First-principles data

We ran DFT-r2SCAN on triclinic In₂Fe₃Mn₄ (P1̄, triclinic) and found that its G-modulus is 38 GPa and its elastic modulus (E) is 100 GPa. When orthorhombic Pd₃Nb₂Se₈ (Pbam, orthorhombic) is calculated with DFT-r2SCAN, the G-modulus is 17 GPa and the elastic modulus (E) is 42 GPa. We ran DFT-r2SCAN on monoclinic UCd₃O₆ (P2₁/c, monoclinic) and found that its G-modulus is 40 GPa and its elastic modulus (E) is 108 GPa. When hexagonal Mn₂Ta (P6₃/mmc, hexagonal) is calculated with DFT-PBEsol, the G-modulus is 96 GPa and the elastic modulus (E) is 257 GPa. We ran DFT-r2SCAN on orthorhombic Ti₄ZrPb₅O₁₅ (Cmm2, orthorhombic) and found that its G-modulus is 46 GPa and its elastic modulus (E) is 117 GPa. We ran r²SCAN+rVV10 on tetragonal Ir₂Ti₂Ca (I4/mmm, tetragonal) and found that its G-modulus is 34 GPa and its elastic modulus (E) is 95 GPa. When B27 HfB is calculated with r²SCAN+rVV10, the G-modulus is 178 GPa and the elastic modulus (E) is 415 GPa. When rhombohedral InNd₂Te (R3̄m, rhombohedral) is calculated with r²SCAN+rVV10, the G-modulus is 26 GPa and the elastic modulus (E) is 67 GPa.